{"compound": "amorphous SiO2 with 4.1×10¹⁴ OH/cm²", "system": "reaction O-H* + (O)2GaMe* → (O)3Ga* + CH4 (later ligand exchange; following O-H* + GaMe3 → O-GaMe2* + CH4 and then O-H* + O-GaMe2* → (O)2GaMe* + CH4; the grafted Ga is bonded to two O of the surface), 1.45 nm² slab cell", "method": "r²SCAN+rVV10", "remark": "may be largely strain; one patch of a glass that a learned potential made", "zero-point correction to ΔE_rxn, to the separated products [eV]": -0.06}
{"compound": "Mo(110) clean surface", "system": "reaction SiH3* → SiH2* + H* (further dissociation; following SiH4 → SiH3* + H*; the grafted Si is bonded to three Mo of the surface), 1.12 nm² slab cell", "method": "r²SCAN+rVV10", "ZPE(final state) − ZPE(initial state) [eV]": -0.01}
{"compound": "hydroxylated m-HfO2(-111) with 2.3 terminal and 2.3 bridging OH plus 2.3 H2O per nm²", "system": "etch step HBr(g) → Br (on 1 Hf) + H (on 1 O) (HBr splitting its H-Br bond, starting over Hf and O), lateral cell area of 1.31 nm²", "method": "r²SCAN+rVV10", "ZPE correction to the reaction energy (separated reactants → product) [eV]": 0.13}
{"compound": "(01-12) face of α-AlF3 after addition of one AlF3 formula unit", "system": "ligand transfer F* + SiCl4 → Cl* + SiFCl3, which hands Cl to the added Al atom (originally bonded to 5 F; already with 2 Cl in place of as many F), lateral cell area of 1.92 nm²", "method": "r²SCAN+rVV10", "remark": "other bonds change too; the product has a lower form", "zero-point vibrational energy correction to the overall reaction energy, separated reactants to separated products [eV]": -0.01}